[PBEsol] NaCl-type BaO with 1 Mg substituted for Ba per 16 formula units, R3m phase, no external stress, a ≤ b ≤ c in pseudocubic notation (remark: not checked against measurements; includes local shifts around the defects): mean Ba polar displacement ⟨ua⟩ = 0.064 Å, average polar displacement of Ba along b = 0.064 Å, mean Ba polar displacement along the c axis = 0.064 Å